orthorhombic copper germanate (Pmma), +1% biaxial strain in the (001) plane by r²SCAN+rVV10 (remark: not the ground state) -> largest spin moment on one atom 0.689 μB
Ta (Im-3m), +6.75% shear strain between [110] and [001] by GGA-PBEsol -> electron-phonon coupling constant λ 1.122, electrons' mean free path at 300 K 3.159 nm [lab value: unstrained Ta (Im-3m): electron–phonon coupling constant = 0.7 (empirical, from tunnelling and Tc data)]